We ran DFT-r2SCAN on Mo3S4 (space group P-1) and found that its root-mean-square displacement of Mo along one axis at 298 K is 0.059 Å and its root-mean-square displacement of S along one axis at 298 K is 0.067 Å. When Ni2NbBO6 (space group Pnma) (at 600 K) is calculated with r²SCAN+U, the κL along a in a single 100 nm grain is 3.5 W/(m K), the b-axis lattice thermal conductivity of a single 100 nm grain is 3.3 W/(m K) and the lattice thermal conductivity along the c axis within a single 100 nm grain is 3.8 W/(m K). When negative charge carriers (e⁻) in strontium metaborate (space group Pbcn) is calculated with HSE06 + spin-orbit coupling, the maximum PF/τ at 300 K is 3.1 ×10¹⁰ W/(m K² s), the maximum PF/τ at 600 K is 9.0 ×10¹⁰ W/(m K² s) and the maximum PF/τ at 900 K is 15 ×10¹⁰ W/(m K² s). We ran DFT-r2SCAN on ScBeLa3S7 (space group P63) and found that its average self-force constant of La is 111 N/m, its average self-force constant of Be is 111 N/m, its average self-force constant of Sc is 166 N/m and its average self-force constant of S is 107 N/m. We ran DFT-HSE06 on MgAgAsO4 (space group I-4) and found that its ε∞ is 2.71, its refractive index n is 1.65, its refractive index anisotropy (Δn) is 0.007, its R (below Eg) is 0.060 and its electronic contribution to the polarizability is 9.39 Å³ per formula unit. When Ca2MgC3O9 (space group P31c) is calculated with DFT-r2SCAN (remark: without LO-TO splitting), the highest phonon wavenumber at q = 0 (without LO–TO splitting) is 1452 cm^-1. When PdY6Br10 (space group P-1) is calculated with r²SCAN+rVV10, the phonon free energy Fph(50 K) is 21 meV per atom, the phonon free energy Fph(100 K) is 14 meV per atom, the phonon free energy Fph(200 K) is -14 meV per atom, the phonon free energy Fph(298 K) is -52 meV per atom, the phonon free energy Fph(600 K) is -216 meV per atom and the phonon free energy Fph(1000 K) is -492 meV per atom. When the Ag(3d5/2) photoemission peak of orthorhombic silver indium sulfide is calculated with DFT-HSE06, the EB measured from E_VBM is 364.68 eV.